ordered Sc0.5In0.5N (Cm) by r²SCAN (remark: without LO-TO splitting) => highest zone-center phonon 611 cm⁻¹
SBr (Aea2), at 2 GPa by rVV10 (remark: doubtful: it relaxed to a cell whose proportions differ from the given one's by over 8%; without LO-TO splitting) => highest zone-center phonon 528 cm⁻¹
PtTaSe3Te (Cm), -3.6% (100) biaxial strain by rVV10 (remark: without LO-TO splitting) => highest zone-center phonon 246 cm⁻¹
RuNi2Al3 (P4/mmm) by PBEsol (remark: without LO-TO splitting) => highest zone-center phonon 381 cm⁻¹
Cr3N (P6322), -4.5% biaxial strain in the (0001) plane by r²SCAN (remark: without LO-TO splitting) => highest zone-center phonon 759 cm⁻¹
GaPt5 (Cmmm) by r²SCAN (remark: without LO-TO splitting) => highest zone-center phonon 189 cm⁻¹
MoRu2Zn (Fm-3m), at 10 GPa by HISS (remark: without LO-TO splitting) => highest zone-center phonon 276 cm⁻¹
AlNb (Fd-3m), cell parameters taken from WAl by PBEsol (remark: without LO-TO splitting) => highest zone-center phonon 363 cm⁻¹